DFT results

Q: What does r2SCAN meta-GGA give for Hg₃Pt₂Se₂Te₃ (C2/m)?
A: The mean Pt-site bond distance (CN = 6) is 2.693 Å.

Task: estimate the r2SCAN meta-GGA result for PtMoO4 (P2/c).
Answer: mean Pt-site bond distance (CN = 6) 2.089 Å

Task: estimate the r2SCAN meta-GGA result for Sn₂PtZrS₈ (C2/m).
Answer: mean Pt-site bond distance (CN = 6) 2.414 Å

Q: What does r2SCAN meta-GGA give for Pt₄Zr₄SiGe₃ (Pm)?
A: The mean Pt-site bond distance (CN = 6) is 2.682 Å.